Compound; Space group; System; Method; Computed bandgap [eV]
monoclinic CaBi2O4; C2/m; -; DFT-LDA; 1.6
rhombohedral Mo2CrMn3; R-3m; under biaxial strain of -0.5% in the (0001) plane; DFT (PBEsol); 0.0